Simulation summary

With r2SCAN+rVV10, we obtain for C$_{10}$H$_{5}$BrCl$_{2}$N$_{2}$ (space group P2$_{1}$) a mean Bader basin volume (C) of 9.9 Å³, a mean Bader basin volume (H) of 6.1 Å³, a mean Bader basin volume (N) of 15.9 Å³, a mean Bader basin volume (Br) of 32.7 Å³ and a mean Bader basin volume (Cl) of 29.8 Å³. With r2SCAN+U, we obtain for indium vanadium fluoride (In$_{2}$VF$_{6}$) (space group P2$_{1}$/c) a mean Bader basin volume (In) of 23.9 Å³, a mean Bader basin volume (V) of 7.8 Å³ and a mean Bader basin volume (F) of 15.1 Å³. Calculations on VFe4 (space group P42/m) with r²SCAN yield a mean Bader basin volume (V) of 10.2 Å³ and a mean Bader basin volume (Fe) of 12.3 Å³. With r²SCAN, we obtain for CoSeTe (space group P2$_{1}$3) a mean Bader basin volume (Co) of 12.0 Å³, a mean Bader basin volume (Te) of 24.2 Å³ and a mean Bader basin volume (Se) of 21.7 Å³. Calculations on Rb2Zn2O3 (space group C2/m) with r²SCAN yield a mean Bader basin volume (Rb) of 23.4 Å³, a mean Bader basin volume (Zn) of 11.0 Å³ and a mean Bader basin volume (O) of 15.3 Å³. Calculations on the Y-Cu-Ga compound Y$_{2}$Cu$_{5}$Ga$_{3}$ (space group Ibam) with r²SCAN yield a mean Bader basin volume (Y) of 15.8 Å³, a mean Bader basin volume (Cu) of 16.3 Å³ and a mean Bader basin volume (Ga) of 17.5 Å³. Calculations on F$_{2}$Ga$_{2}$GeO$_{4}$ (space group Pnma) with r²SCAN yield a mean Bader basin volume (Ga) of 6.6 Å³, a mean Bader basin volume (Ge) of 7.8 Å³, a mean Bader basin volume (O) of 13.0 Å³ and a mean Bader basin volume (F) of 12.6 Å³. Calculations on Cs3YAc2Se6 (space group C2/m) with r2SCAN+rVV10 yield a mean Bader basin volume (Cs) of 39.4 Å³, a mean Bader basin volume (Y) of 15.9 Å³, a mean Bader basin volume (Ac) of 26.2 Å³ and a mean Bader basin volume (Se) of 41.1 Å³. Calculations on C$_{15}$H$_{16}$N$_{2}$O$_{4}$ (space group P$\bar{1}$) with r2SCAN+rVV10 yield a mean Bader basin volume (C) of 9.2 Å³, a mean Bader basin volume (H) of 5.1 Å³, a mean Bader basin volume (O) of 16.8 Å³ and a mean Bader basin volume (N) of 15.3 Å³. With r2SCAN+rVV10, we obtain for C$_{6}$H$_{6}$CdINO$_{3}$ (space group P$\bar{1}$) a mean Bader basin volume (N) of 13.8 Å³, a mean Bader basin volume (H) of 4.9 Å³, a mean Bader basin volume (Cd) of 16.8 Å³, a mean Bader basin volume (C) of 9.6 Å³, a mean Bader basin volume (O) of 18.0 Å³ and a mean Bader basin volume (I) of 48.5 Å³. With r2SCAN+U, we obtain for α-NiMoO4 (space group C2/m) a mean Bader basin volume (Ni) of 8.6 Å³, a mean Bader basin volume (Mo) of 9.3 Å³ and a mean Bader basin volume (O) of 13.6 Å³. Calculations on Fe2Ni3Pt (space group C2/m) with r²SCAN yield a mean Bader basin volume (Fe) of 10.1 Å³, a mean Bader basin volume (Ni) of 11.2 Å³ and a mean Bader basin volume (Pt) of 17.8 Å³. With r2SCAN+rVV10, we obtain for Br$_{2}$NpSe$_{2}$ (space group C2/m) a mean Bader basin volume (Np) of 19.5 Å³, a mean Bader basin volume (Se) of 31.7 Å³ and a mean Bader basin volume (Br) of 34.7 Å³. With r²SCAN, we obtain for BH$_{4}$Li (space group Ama2) a mean Bader basin volume (Li) of 3.8 Å³, a mean Bader basin volume (B) of 4.0 Å³ and a mean Bader basin volume (H) of 10.6 Å³. Calculations on F$_{5}$N$_{2}$Sr$_{4}$ (space group Immm) with r²SCAN yield a mean Bader basin volume (Sr) of 17.4 Å³, a mean Bader basin volume (N) of 14.5 Å³ and a mean Bader basin volume (F) of 17.7 Å³. Calculations on cesium sodium cobalt oxide (Cs$_{2}$NaCoO$_{4}$) (space group P2$_{1}$/m) with r2SCAN+U yield a mean Bader basin volume (Cs) of 33.1 Å³, a mean Bader basin volume (Na) of 8.4 Å³, a mean Bader basin volume (Co) of 8.0 Å³ and a mean Bader basin volume (O) of 17.0 Å³. With r2SCAN+rVV10, we obtain for ordered BaAuAs$_{0.5}$P$_{0.5}$ (space group P$\bar{6}$m2) a mean Bader basin volume (Ba) of 25.7 Å³, a mean Bader basin volume (Au) of 26.8 Å³, a mean Bader basin volume (As) of 26.7 Å³ and a mean Bader basin volume (P) of 25.7 Å³. Calculations on the Ca-Ru-Cu compound CaRuCu (space group Imma) with r²SCAN yield a mean Bader basin volume (Ca) of 12.9 Å³, a mean Bader basin volume (Ru) of 21.8 Å³ and a mean Bader basin volume (Cu) of 16.6 Å³. With r2SCAN+U, we obtain for sodium nickel oxide (Na$_{2}$NiO$_{3}$) (space group Fddd) a mean Bader basin volume (Na) of 7.2 Å³, a mean Bader basin volume (Ni) of 7.3 Å³ and a mean Bader basin volume (O) of 12.5 Å³. With r²SCAN, we obtain for KLiPbO3 (space group P21/m) a mean Bader basin volume (K) of 19.8 Å³, a mean Bader basin volume (Li) of 2.7 Å³, a mean Bader basin volume (Pb) of 14.8 Å³ and a mean Bader basin volume (O) of 16.8 Å³. Calculations on zirconium bismuth telluride (Zr$_{3}$BiTe) (space group P2$_{1}$/m) with r2SCAN+rVV10 yield a mean Bader basin volume (Zr) of 18.7 Å³, a mean Bader basin volume (Bi) of 32.3 Å³ and a mean Bader basin volume (Te) of 34.5 Å³. With r2SCAN+U, we obtain for H$_{2}$Na$_{3}$O$_{6}$Pu (space group Fdd2) a mean Bader basin volume (Na) of 8.8 Å³, a mean Bader basin volume (Pu) of 13.4 Å³, a mean Bader basin volume (O) of 17.6 Å³ and a mean Bader basin volume (H) of 2.4 Å³. With r2SCAN+rVV10, we obtain for C$_{7}$H$_{7}$I$_{2}$N (space group Pbcn) a mean Bader basin volume (C) of 9.5 Å³, a mean Bader basin volume (H) of 6.5 Å³, a mean Bader basin volume (N) of 15.9 Å³ and a mean Bader basin volume (I) of 46.0 Å³. With r²SCAN, we obtain for Sr2MgIr3Ga4 (space group P-4m2) a mean Bader basin volume (Sr) of 17.8 Å³, a mean Bader basin volume (Mg) of 6.5 Å³, a mean Bader basin volume (Ir) of 28.1 Å³ and a mean Bader basin volume (Ga) of 17.8 Å³.